1. tetragonal LiFeSiO4 (space group #82), transition: Néel: r2SCAN+rVV10 fit to orders, Monte Carlo Néel temperature by the fit to orders 6 K
2. CrVCl4 (space group C2/c), transition: Néel: r2SCAN+U+rVV10 fit to orders, Monte Carlo Néel temperature by the fit to orders 116 K
3. monoclinic CoFeVO5 (cobalt iron vanadium oxide) (space group #15), transition: Néel: r2SCAN+U fit to orders, Monte Carlo Néel temperature by the fit to orders 217 K
4. orthorhombic Ni3(BO3)2 (space group #58), transition: Néel: r2SCAN+U fit to orders, Monte Carlo Néel temperature by the fit to orders 25 K; vs lab value: Néel temperature = 49 K (kotoite, polycrystal, susceptibility maximum, magnetic susceptibility)
5. α-FeO(OH), transition: Néel: r2SCAN+U fit to orders, Monte Carlo Néel temperature by the fit to orders 364 K; vs lab value: Néel temperature = 393.3 K (α)
6. NiPdF4 (space group I-4m2): r2SCAN+U fit to orders, Monte Carlo Néel temperature by the fit to orders 209 K
7. perovskite KCoF3, transition: Néel: r2SCAN+U fit to orders, Monte Carlo Néel temperature by the fit to orders 137 K; vs lab value: Néel temperature = 109.5 K (calorimetry)
8. tetragonal Co2O(PO4) (space group #91), transition: Néel: r2SCAN+U fit to orders, Monte Carlo Néel temperature by the fit to orders 335 K
9. tetragonal K2MgCoF6 (potassium magnesium cobalt fluoride) (space group #123): r2SCAN+U fit to orders, Monte Carlo Néel temperature by the fit to orders 58 K
10. Tl2NiMnCl6 (space group P4/mmm): r2SCAN+U+rVV10 fit to orders, Monte Carlo Néel temperature by the fit to orders 248 K
11. hexagonal BaFe2O4 (barium iron oxide) (space group #182): r2SCAN+U fit to orders, Monte Carlo Néel temperature by the fit to orders 863 K; vs lab value: BaFe2O4 (Cmc21): Néel temperature = 900 K